Simulation summary

## CoNi2Mn (R-3m)
rev-vdW-DF2 results
net magnetic moment: 1.27 μB per atom

## VFe3Se4 (P-43m)
HSE results
remark: doubtful
net magnetic moment: 1.12 μB per atom

## α-Co (P6_3/mmc)
LDA (VWN) results
net magnetic moment: 1.54 μB per atom
observed: saturation moment per atom 1.71 μB (hcp)

## EuPdGe3 (I4mm)
r²SCAN results
net magnetic moment: 1.36 μB per atom

## MnWB4 (Immm)
DFT-LDA results
net magnetic moment: 0.33 μB per atom

## MnGa4 (Im-3m)
r2SCAN+rVV10 results
net magnetic moment: 0.00 μB per atom

## Fe3CoB2 (Fmm2)
SCAN results
net magnetic moment: 1.38 μB per atom

## MnFeInGa (Pmmm), -3% biaxial strain in the (010) plane
optB88-vdW results
net magnetic moment: 1.16 μB per atom

## Pt2NiGa (P4/mmm), +6.75% shear strain between [001] and [100]
PBEsol+SOC results
net magnetic moment: 0.01 μB per atom

## Li3UO4 (I4/mmm), +1% uniaxial strain along [100]
r²SCAN results
net magnetic moment: 0.12 μB per atom

## TiVRu2Si4 (P4/mmm), on the lattice of TiVNi2Si4
LDA (VWN) results
net magnetic moment: 0.06 μB per atom

## Ni2TaPO7 (Cm)
OFR2 results
remark: not the ground state
net magnetic moment: 0.36 μB per atom

## Mn2Mo (Fmmm)
GAM results
remark: doubtful
net magnetic moment: 1.79 μB per atom

## cubic MnZrF6, +1% biaxial strain in the (001) plane, other dimensions held
r²SCAN results
net magnetic moment: 0.62 μB per atom

## YSc2Rh3Ni6 (C2/m)
PBEsol+SOC results
net magnetic moment: 0.19 μB per atom

## CuMoO4-III (P-1), -4.5% biaxial strain in the (010) plane
PBEsol+SOC results
remark: not the ground state
net magnetic moment: 0.06 μB per atom